Calculated properties

With r²SCAN ΔSCF, we obtain for a hydrogen interstitial defect next to a fluorine substitutional on oxygen (H_i–F_O) in bromellite (beryllium monoxide) (charge 0, atom: Be with 1 F at 1.56 Å and 3 O at 1.62 Å, 1.6 Å from the defect) (remark: such values missed their lab check, which had only other elements) a Be 1s binding energy shift with respect to the pristine bulk of 0.42 eV, an initial-state contribution to the Be 1s core-level shift relative to the perfect crystal of 0.26 eV and a final-state term of the Be 1s CLS (referenced to the defect-free bulk) of 0.16 eV.